monoclinic Ga$_{5}$GeBiAs$_{3}$ (#8) by r²SCAN → formation energy per atom -0.2 eV atom⁻¹
tetragonal Sn$_{2}$GeO$_{6}$ (#113) by r²SCAN → K$_{0}$ 213 GPa
chalcopyrite MgGeP$_{2}$ by evGW0 → calculated bandgap 2.4 eV [experiment: MgGeP2 (sphalerite, F-43m): band gap = 2.0 eV]
monoclinic Ca$_{4}$Fe$_{14}$O$_{25}$ (#5), (001) surface plane by r2SCAN+U (remark: may be polar) → surface energy 1.6 J/m²
monoclinic YHf$_{2}$Ta$_{6}$N$_{10}$ (#6) by r²SCAN → mass per unit volume 12.41 g cm⁻³, ΔE vs. competing phases 143 meV per atom, atomisation energy per atom 7.35 eV atom⁻¹, DOS at the Fermi level 0.12 per eV per atom
orthorhombic HfTa$_{2}$C$_{2}$ (#70), (013) surface plane by r²SCAN → E$_{vac}$ − E$_{F}$ 3.6 eV
Tl2Mg12Cd4InAlSe18 (Pm) by DD-r2SCANH with spin-orbit coupling → calculated bandgap 2.6 eV
Bi2CrV2WO14 (P-1) by r2SCAN+rVV10 → mass per unit volume 6.47 g cm⁻³
AgSc15O15(SeO3)7(SeO4) (P1) by HSE → calculated band gap with SOC 3.27 eV
trigonal SrTh$_{2}$N$_{3}$ (#164) by r²SCAN → magnetization M 0.0 Bohr magnetons per atom
cubic Ba$_{2}$AuAs (#225), (321) surface plane by r²SCAN → surface energy 0.5 J/m²
orthorhombic MnInCrS$_{4}$ (#74) by HSE → calculated bandgap 2.2 eV